* ordered In0.25Al0.75P0.75As0.25 (Pmm2, no. 25), neutral P-site vacancy (site 3 of 3), 64 atoms per supercell, pure elements as reference: DFT (LDA) (remark: doubtful: it includes the strain energy of another functional's geometry) E_form 4.4 eV
* Pt8LaSr3 (Cm, no. 8), neutral C interstitial, 36 atoms per supercell, pure elements as reference: BEEF-vdW (remark: doubtful: it includes the strain energy of another functional's geometry) E_form 2.3 eV
* V7Al (Cmmm), neutral V vacancy (next to 2 Al and 6 V), 32-atom cell, Al-rich: DFT-r2SCAN E_form 2.7 eV
* AlZnPd4Zr2 (P-3m1, no. 164), neutral Zn-site vacancy, 72 atoms per supercell, pure elements as reference: r²SCAN+D3(BJ) E_form 1.6 eV
* Sn5Ge8Si (Cm), neutral Ge vacancy (site 1 of 8), 42-atom cell, from the pure elements: DFT-r2SCAN (remark: doubtful: it includes the strain energy of another functional's geometry) E_form 1.8 eV
* UOSe (P4/nmm, no. 129), neutral U-site vacancy, 24 atoms per supercell, pure elements as reference: DFT-PBEsol E_form 3.6 eV
* ordered In0.25Al0.75P0.625As0.375 (P3m1, no. 156), neutral As on the Al site (site 4 of 6), 64 atoms per supercell, pure elements as reference: MACE-MPA-0 (machine-learned potential) E_form 1.9 eV
* In6PAs3Sb2 (P-4m2), neutral As-on-Sb antisite, 24-atom cell, from the pure elements: DFT-r2SCAN E_form -0.4 eV